Calculations on Ho2GdOsNi (space group C2/m) with PBE+U yield a lattice constant a of 13.38 Å, a lattice constant b of 4.009 Å, a lattice constant c of 9.384 Å and a β of the conventional cell of 111.3 °.
With SevenNet-0+D3(BJ) (machine-learned potential), we obtain for orthorhombic SiSe2 (+0.5% (100) biaxial strain) (remark: doubtful: it relaxed to a cell whose proportions differ from the given one's by over 8%) an energy relative to the unstrained cell of 0.161 meV/atom and a mean in-plane stress, positive in tension of 0.190 GPa.
Calculations on Li2SnCSiO7 (space group P21/m) with SevenNet-0 (machine-learned potential) yield a volume of 12 Å³ per atom.
With GGA-PBEsol, we obtain for Nb2O5 (space group Pbam) a formation energy of -2.7 eV per atom. Experimentally, Nb2O5 (phase not stated) has a formation enthalpy of -1903.3 kJ/mol.
With PET-OMat-S+D3(BJ) (machine-learned potential), we obtain for ScGa2Al2N5 (space group P1) a formation energy of -1.0 eV per atom.
Calculations on IrPt5GeSi5 (space group Pm) with GGA-PBE yield a density of 12.81 g/cm³, a mean distance to the nearest neighbour of 2.452 Å, a lattice constant a of 6.098 Å, a lattice constant b of 3.435 Å, a lattice constant c of 8.548 Å and a β of the conventional cell of 91.61 °.
With DFT-LDA, we obtain for a sheet of GaTe (remark: doubtful) a hole mass (harmonic mean over directions) of 2.058 m_e.
With MACE-MPA-0 (machine-learned potential), we obtain for CdSnMg2O4 (space group Imm2) a volume of 16 Å³ per atom.